| compound | functional | remark | harmonic free energy of adsorption at 10 Pa and 200 °C [eV] | harmonic free energy of adsorption at 10 Pa and 300 °C [eV] | harmonic free energy of adsorption at 10 Pa and 400 °C [eV] |
|---|---|---|---|---|---|
| Al(CH3CH(CH2)CH3)2(CH2CHCH2) adsorbed on Al/Ni-terminated NiAl(110) | rev-vdW-DF2 | this method missed its lab check on binding energies; some starts fell apart, so it may be short-lived | -0.13 | 0.18 | 0.48 |
| H<sub>2</sub> adsorbed on Al<sub>3</sub>Sc(111) exposing both Al and Sc atoms | RPBE//rev-vdW-DF2 | the same calculation in rev-vdW-DF2 missed its lab check on binding energies | 0.85 | 1.03 | 1.21 |
| CH3CHCHC(CH3)O adsorbed on Al-terminated RuAl(100) | RPBE//rev-vdW-DF2 | the same calculation in rev-vdW-DF2 missed its lab check on binding energies | -0.14 | 0.16 | 0.46 |
| CH3CH(CH3)OH adsorbed on Mo(110) | rev-vdW-DF2 | this method missed its lab check on binding energies | 0.24 | 0.49 | 0.74 |
| ZnF2 adsorbed on Ir(111) | RPBE//rev-vdW-DF2 | the same calculation in rev-vdW-DF2 missed its lab check on binding energies | 0.38 | 0.59 | 0.80 |
| TiI3(ads) on TiSi(210) (Si-term., b < c < a) | optB88-vdW//rev-vdW-DF2 | the same calculation in rev-vdW-DF2 missed its lab check on binding energies | -2.25 | -1.96 | -1.67 |
| CH2NH adsorbed on Si-terminated tetragonal WSi2(112) | rev-vdW-DF2 | this method missed its lab check on binding energies | -0.51 | -0.24 | 0.02 |
| cyclo[CH<sub>2</sub>CH<sub>2</sub>CH<sub>2</sub>CH<sub>2</sub>CH<sub>2</sub>CH<sub>2</sub>CH<sub>2</sub>CH<sub>2</sub>](ads) on Ru(0001) | rev-vdW-DF2 | this method missed its lab check on binding energies | 0.35 | 0.60 | 0.86 |
| AlH<sub>2</sub>F adsorbed on RhAl(110) exposing both Al and Rh atoms | r2SCAN+rVV10//rev-vdW-DF2 | the same calculation in rev-vdW-DF2 missed its lab check on binding energies | -2.42 | -2.19 | -1.96 |
| NH<sub>3</sub> adsorbed at the Al-terminated γ-TiAl(110) surface | RPBE//rev-vdW-DF2 | the same calculation in rev-vdW-DF2 missed its lab check on binding energies | 0.52 | 0.73 | 0.94 |
| NH<sub>3</sub> on Rh(211) | optB88-vdW//rev-vdW-DF2 | the same calculation in rev-vdW-DF2 missed its lab check on binding energies | -0.12 | 0.08 | 0.29 |
| SiHI3 adsorbed on Si-terminated C54-TiSi2(111) | r2SCAN+rVV10//rev-vdW-DF2 | the same calculation in rev-vdW-DF2 missed its lab check on binding energies; some starts fell apart, so it may be short-lived | 0.70 | 0.97 | 1.23 |
| CH<sub>3</sub>CCH adsorbed on CoSi<sub>2</sub>(110) exposing both Co and Si atoms | r2SCAN+rVV10//rev-vdW-DF2 | the same calculation in rev-vdW-DF2 missed its lab check on binding energies | -1.50 | -1.22 | -0.95 |
| cyclic CH(SiCl<sub>3</sub>)CHCHCHCH adsorbed on the Si-terminated (10-11) surface of hexagonal MoSi<sub>2</sub> | rev-vdW-DF2 | this method missed its lab check on binding energies | 0.09 | 0.39 | 0.69 |
| Ta(N(CH<sub>3</sub>)<sub>2</sub>)5/Al<sub>3</sub>Ta(110) (Al-terminated) | rev-vdW-DF2 | this method missed its lab check on binding energies | 0.57 | 0.87 | 1.16 |
| SiHCl3 adsorbed on Si-terminated TaSi2(10-12) | optB88-vdW//rev-vdW-DF2 | the same calculation in rev-vdW-DF2 missed its lab check on binding energies; some starts fell apart, so it may be short-lived | 0.68 | 0.91 | 1.14 |